First-principles data

ωB97M-V/C-PCM//B3LYP-D4 gives the aqueous reaction HF + SiCl(OH)3 → HCl + SiF(OH)3 (undissociated molecules at 1 mol/L in pure water, no explicit solvent) (remark: checked against only a few measurements) a reaction free energy at 25 °C of -47.0 kJ mol⁻¹.

r2SCAN with semicore states gives an O atom (bonded to 2 In and 1 Ga at 1.83 to 2.24 Å) in amorphous multicomponent oxide with In, Ga and Zn cations in a mole ratio of 2:3:1 (defect-free, quenched sample 1) (remark: such values missed their lab check; a learned potential made the glass) a nuclear quadrupole coupling constant C_Q of ¹⁷O of 4.51 MHz.

DFT (r2SCAN) gives an O atom (bonded to 1 In, 2 Ga and 1 Zn; 2.87 Å from the defect) at an O vacancy holding one H (charge -1; as H on metal; the missing O was bonded to 2 In and 1 Ga; nearest metals In at 1.6 Å, In at 2.0 Å, In at 2.9 Å, In at 3.5 Å and Ga at 3.5 Å) in low-density amorphous InGaZnO<sub>4</sub> (5.24 g/cm³) (remark: not checked against measurements; a learned potential made the glass; metals trap two of the electrons, and in HSE06 such forms are almost never as stable as charge +1; without the cell's charged background, about 0.2 eV higher per unit of positive charge; with the core hole its sign may differ) an initial-state chemical shift of the O 1s binding energy from its mean in the defect-free film of 0.47 eV and a change in the atom's initial-state O 1s binding energy on introducing the defect of -0.09 eV.

transition-state theory on r2SCAN+rVV10 gives the reaction Ru(PhEt)(Et-chd) → Ru(PhEt)* + Et-chd (Ru(PhEt)(Et-chd) = (1-ethyl-1,4-cyclohexadiene)(ethylbenzene)ruthenium) on monoclinic ZrO<sub>2</sub>(-111), hydroxylated (4.5 bridging OH per nm²) (1.33 nm² cell, gas at 10 Pa) (remark: not checked against measurements; a structure isn't fully relaxed; with estimated vibrations) an Arrhenius-form activation energy for release of the gaseous product from the surface at 250 °C of 0.51 eV, a log10(A<sub>des</sub> / s⁻¹) for the gaseous product at 250 °C of 14.8 and a log10 k<sub>des</sub> (k<sub>des</sub> in s⁻¹) for the gaseous product at 250 °C of 9.8.

harmonic transition-state theory on rev-vdW-DF2 predicts that the surface reaction H<sub>2</sub>(ads) + O(ads) → OH(ads) + H(ads) on Mo(110) bearing 10.7 preadsorbed O per nm² (1.12 nm² cell) (remark: this method missed its lab check on clean surfaces' barriers; the layer rearranges into a lower form than its reference; the layer has a lower arrangement that the search missed; the layer rearranges into a higher form than its reference, and a lower one may exist) has a base-10 logarithm of the per-site reverse rate constant in s⁻¹ at 300 °C and unit coverages of 0.5.

HSE06 on r2SCAN geometries gives Rh interstitial in a-Si<sub>3</sub>N<sub>4</sub> (charge +1, mean over cells) (remark: not checked against measurements; a learned potential made the glass; the guest binds to a flaw of the glass in some cells; an electronic state is unsure; a lower path may be missing) an overall barrier to travel 10 Å from the most stable position of 3.78 eV.

r2SCAN+rVV10 predicts that a Pca2_1 HfO<sub>2</sub> (001) slab in vacuum (7 cation layers) (polar axis c, bare, faces named by its polarization as cut) (remark: not checked against measurements; the film left that phase as it relaxed, and what it became depends on the search) has a mean bond length in cation plane 1 from the P+ surface of 2.052 angstrom, a mean bond length in cation plane 2 from the P+ surface of 2.112 angstrom, a mean bond length in cation plane 3 from the P+ surface of 2.119 angstrom, a mean bond length in cation plane 4 from the P+ surface of 2.119 angstrom, a mean bond length in cation plane 5 from the P+ surface of 2.117 angstrom and a mean bond length in cation plane 6 from the P+ surface of 2.086 angstrom.

r2SCAN+rVV10 predicts that the antipolar Pbca phase of ZrO<sub>2</sub> with 6.25% Ge substitution on the cation sublattice (clamped to the polar phase's (111) plane at -1% biaxial strain, in its own lowest orientation, one quasi-random Zr30Ge2O64 cell) has an average AIM (Bader) charge of Ge of 2.50 e, an average AIM (Bader) charge of Zr of 2.69 e and an average AIM (Bader) charge of O of -1.34 e.

rev-vdW-DF2 gives adsorbed Al(CH<sub>3</sub>)Cl on Al/Sc-terminated Al<sub>3</sub>Sc(111) (remark: this method missed its lab check) a formation energy ΔE<sub>f</sub> with respect to solid aluminum and gaseous CH<sub>4</sub>, HCl and H<sub>2</sub> of -1.71 eV.

PBEsol on r2SCAN+rVV10 geometries gives BaCeO<sub>3</sub> in its perovskite form (stress-free, space group Pnma, pseudocubic axes a ≤ b ≤ c) (remark: not checked against measurements) an average Born effective charge of O along the a axis of -2.73 e, a bb component of the Born effective charge tensor averaged over O sites of -2.77 e and a mean oxygen Born dynamical charge along c of -2.77 e.

LC-ωPBE-D3(BJ)/SMD//B3LYP-D4 gives the reaction CH<sub>3</sub>C(O)OOH + GeH(GeH<sub>3</sub>)<sub>3</sub> → CH<sub>3</sub>COOH + GeH(GeH<sub>3</sub>)<sub>2</sub>(OGeH<sub>3</sub>) in aqueous solution (undissociated molecules at 1 mol/L in pure water, no explicit solvent) (remark: checked against only a few measurements) a reaction free energy at 25 °C of -337.6 kJ mol⁻¹.

transition-state theory on optB88-vdW//r2SCAN+rVV10 predicts that the reaction Hf(NMe2)4 → C8H23HfN4* + H* (by C-H scission; Hf(NMe2)4 = tetrakis(dimethylamido)hafnium) at a full inhibitor layer of butanoic acid (bound by nPrCOOH → C4H7O2* + ½ H2; 6.3 per nm²), less one molecule per cell, on clean Ru(0001) (1.57 nm² cell, gas at 10 Pa) (remark: not checked against measurements; a product has no bond to the surface, and might desorb; assumes that the H is carried off; with estimated vibrations) has a log10 of the net rate per site in s⁻¹ at 150 °C, ignoring competing reactions of -24.3, a log10 of the net rate per site in s⁻¹ at 250 °C, ignoring competing reactions of -20.9 and a log10 of the net rate per site in s⁻¹ at 350 °C, ignoring competing reactions of -18.6.

r2SCAN+rVV10 gives a Si atom (in C3H9Si; bonded to 3 C, and to Si of the surface) of reacted SiMe3Cl (split into C3H9Si (on Si and Ti) and Cl (on Ti)) on bare, unpassivated (001) surface of the C54 polymorph of TiSi<sub>2</sub> (coverage 0.64 per nm²) (remark: the thin slab distorts; the surface is metastable, as it has a lower form; other products may be lower) a shortest Si–C bond length of 1.88 angstrom, a d<sub>max</sub>(Si–C) of 1.90 angstrom, a Si–Si(surface) bond distance of 2.36 angstrom and a Δz above the uppermost heavy atom of the adsorbate-free surface of 2.4 angstrom.

DD-RSH-CAM predicts that interstitial Mo in diamond cubic Si [Fd-3m] (remark: a lower state may be missing; this method missed its lab check on levels) has an emission FWHM at 300 K for electron capture in charge state +1 of 0.17 eV.

r2SCAN+rVV10 gives zinc blende GaN with Mg on 12.5% of the cation sites and compensating vacancies on 4.17% of the N sites (stress-free, one quasi-random Ga42Mg6N46 cell) an effective coordination number of gallium of 3.9, a mean bond length of gallium atoms of 1.939 angstrom, an effective coordination number of magnesium of 3.5, a mean bond length of magnesium atoms of 2.014 angstrom, an effective coordination number of nitrogen of 3.9 and a mean bond length of nitrogen atoms of 1.947 angstrom.

HSE06-D3(BJ)//r2SCAN+rVV10 predicts that the reaction SiH4 → SiH3* + H* (opening one of the surface's Si-Ge bonds) on Si<sub>0.5</sub>Ge<sub>0.5</sub>(100)(2×1) at 1 ML Cl coverage (one Cl on each dimer atom) (1.22 nm² cell) (remark: r2SCAN+rVV10 missed its lab check on barriers; one random arrangement of the alloy) has a ΔE‡ (from the adsorbed state) of 1.91 eV and an E<sub>TS</sub> relative to the separated reactants of 1.73 eV.

r2SCAN+rVV10 gives wurtzite GaN doped with O (6.25% of anion sites), charge-compensated by cation vacancies (2.08% of cation sites) (stress-free, Ga47N45O3 cell, single domain) a clamped-ion contribution to the piezoelectric constant e33 of -0.85 C m⁻², an internal-strain contribution to the piezoelectric constant e33 of 1.61 C m⁻² and a C33 (clamped-ion) of 451 GPa.

r2SCAN on r2SCAN+rVV10 geometries predicts that a C atom (bonded to H and 2 C, and to Ni of the surface; one of 2 alike) of intact adsorbed aniline on clean NiSi(010) (Pnma setting, b the shortest axis) (coverage 0.89 per nm²) (remark: the thin slab distorts; the surface is metastable, as it has a lower form) has a ground-state QTAIM charge of C of -0.08 e, a final-state Bader charge of C, including the core-hole charge of -1.20 e and a ΔN<sub>Bader</sub> of the adsorbate (core-hole state minus ground state, overestimates charge transfer) of 0.78.

transition-state theory on rev-vdW-DF2//r2SCAN+rVV10 (no better than guessing on published processes) predicts that the initial uptake of MoCl5 after the inhibitor aniline (100 Pa; a layer with a one-molecule gap in each cell wherever it stays) on bare NiSi(010), in the setting Pnma, whose b is the shortest axis versus amorphous SiO2 with 4.1 OH per nm² (precursor at 10 Pa) (remark: this method missed its lab check on sticking probabilities; first steps on ideal surfaces, not a film's selectivity; one patch of a glass that a learned potential made; the slab has a lower form; this approach missed its lab check on selectivity; uptake on NiSi(010) is rough; uptake on SiO2 may be too low) has a lg of the uptake rate on NiSi(010) relative to that on SiO<sub>2</sub>, at 250 °C of 2.0, a lg of the uptake rate on NiSi(010) relative to that on SiO<sub>2</sub>, at 400 °C of 2.5 and a lg of the uptake rate on NiSi(010) relative to that on SiO<sub>2</sub>, at 550 °C of 2.8.

LAK on r2SCAN geometries gives a Zn atom (with a share of the trapped electrons; neighbours O at 1.97, 2.00 and 2.01 Å; nearest metal In at 2.53 Å; 2.34 Å from the defect) at an O vacancy holding one H (charge -1; as H on metal; the missing O was bonded to 1 In, 1 Ga and 2 Zn; nearest metals Zn at 2.1 Å, In at 2.3 Å, Zn at 2.3 Å, Ga at 2.5 Å and Ga at 3.4 Å) in amorphous multicomponent oxide with In, Ga and Zn cations in a mole ratio of 1:1:2 (remark: such values missed their lab check; a learned potential made the glass; metals trap two of the electrons, and in HSE06 such forms are almost never as stable as charge +1; includes a lasting rearrangement of the glass) a ⁶⁷Zn quadrupolar coupling constant C_Q of 18.3 MHz and an EFG asymmetry parameter η of 0.30.

B3LYP-D4/C-PCM predicts that the intermediate in the aqueous cleavage of the Si-Si bond of SiH2(OH)-SiH(SiH3)2 (a cluster model of silicon) by OH⁻ (3 further explicit waters, etchant at 1 mol/L, direct path with no adduct; at this point: with the bond broken and a new group on the center) has a Si–Si distance to the leaving group of 4.164 angstrom.

B2GP-PLYP-D3(BJ)//ωB97X-D3(BJ) predicts that the gas-phase reaction e + TaO<sub>2</sub>F → TaOF + O⁺ + 2e (remark: not checked against measurements) has a 0 K thermochemical limit for the reaction of 20.59 eV.

B2GP-PLYP-D3(BJ)//ωB97X-D3(BJ) gives the gas-phase dissociation PMe2Ph → PMePh + CH3 (remark: not checked against measurements) a bond dissociation energy at 0 K of 2.94 eV.

hybrid DFT (HSE06) predicts that an Al atom (bonded to 4 O at 1.71 to 1.77 Å; 6.1 Å into the amorphous Al2O3 from the interface) in a stack of Al2O3 on cation-terminated In0.5Ga0.5As(001) (remark: one small model of the interface; the alloy is an ordered stand-in) has a q<sub>IAO</sub>(Al) in the ground state of 1.34 e.